{"formula": "ordered Hf0.5Zr0.5O2", "sg": "Pc, monoclinic", "case": "point defect Ag_Hf, polar orthorhombic phase, Hf and Zr in alternate (001) planes, charge -2, spin 1/2, about C1 symmetry, nucleus: O with 2 Zr at 2.12 to 2.19 Å, 1 Hf at 2.19 Å and 1 Ag at 2.21 Å, 2.21 Å from the atom with the most spin", "xc": "r2SCAN on HSE06 geometries", "net spin on the atom (in its Voronoi cell) [electrons]": 0.097}
{"formula": "subsurface interstitial H under the Sc-terminated ScSi(010) surface", "case": "axes c < a < b, the most weakly bound atom of an adsorbed layer of 10.3 H atoms/nm² (6 per cell), with the others left on the surface, most stable site 2.15 to 4.3 Å deep", "xc": "rev-vdW-DF2", "largest displacement of a host atom (in the cell, from all its H atoms together) [Å]": 0.33, "strain energy of the host lattice (in the cell, from all its H atoms together) [eV]": 0.96}
{"formula": "tetragonal niobium trialuminide", "sg": "I4/mmm, tetragonal", "case": "point defect Ni_Al, the lowest of the inequivalent sites, rich limits set by the pure elements or spontaneous vacancies, ignoring other compounds", "xc": "optB86b-vdW on r2SCAN geometries", "remark": "not checked against measurements", "solution energy (Nb-rich, Ni from bulk Ni) [eV]": -0.20, "solution energy (Al-rich, Ni from bulk Ni) [eV]": 0.36}
{"formula": "the reaction Mo(NH3)(PF3)2* → Mo(PF3)2* + NH3* on Mo/N-terminated β-Mo2N(001)", "xc": "harmonic transition-state theory on r2SCAN+rVV10//rev-vdW-DF2", "remark": "the same calculation in rev-vdW-DF2 missed its lab check on barriers", "log10 of the forward rate constant in s⁻¹ (200 °C)": 4.9, "log10 of the forward rate constant in s⁻¹ (300 °C)": 6.3, "log10 of the forward rate constant in s⁻¹ (400 °C)": 7.4}
{"formula": "cubic nickel disilicide", "sg": "Fm-3m, cubic", "case": "Cu impurity, rich limits set by the pure elements or spontaneous vacancies, ignoring other compounds", "xc": "RPBE on r2SCAN geometries", "remark": "not checked against measurements", "equilibrium activation energy of diffusion as an interstitial, from its most stable site (Ni-rich) [eV]": 3.98, "equilibrium activation energy of diffusion as an interstitial, from its most stable site (Si-rich) [eV]": 3.51}
{"formula": "α-quartz silicon(IV) oxide", "case": "Zr_Si–Cu_i, charge 0, spin 1/2, about C1 symmetry, nucleus: O with 2 Si at 1.63 to 1.64 Å and 1 Cu at 2.13 Å, 2.13 Å from the atom with the most spin", "xc": "DFT-HSE06", "remark": "this charge is never the stable one", "isotropic ¹⁷O hyperfine coupling a [MHz]": -27.5, "axial ¹⁷O hyperfine coupling b (A∥ = a + 2b) [MHz]": -2.12, "quadrupole coupling eQVzz/h of ¹⁷O [MHz]": -5.16, "field-gradient asymmetry η": 0.64, "net spin on the atom (in its Voronoi cell) [electrons]": 0.019, "net s spin on the atom (in its PAW sphere) [electrons]": 0.003}
{"formula": "β-Ga2O3", "sg": "C2/m, monoclinic", "case": "Tc incorporated on the Ga sublattice, charge +2, spin 1, on the Ga site with 6 O at a mean 2.00 Å, about C1 symmetry, nucleus: Tc with 6 O at 1.84 to 2.05 Å, part of the defect and with the most spin", "xc": "DD-PBE0 on HSE06 geometries", "remark": "transition-metal guests' couplings missed their lab check; the orbital term is left out, and may be large", "isotropic ⁹⁹Tc hyperfine coupling a [MHz]": -349, "axial ⁹⁹Tc hyperfine coupling b (A∥ = a + 2b) [MHz]": 65.7}
{"formula": "3C-carborundum", "case": "B_C–v_C, 3C polytype, charge 0, spin 1/2, about Cs symmetry, nucleus: Si with 2 C at 1.86 to 1.87 Å and 1 B at 1.92 Å, 3.0 Å from the atom with the most spin", "xc": "DD-PBE0 on HSE06 geometries", "net spin on the atom (in its Voronoi cell) [electrons]": 0.131}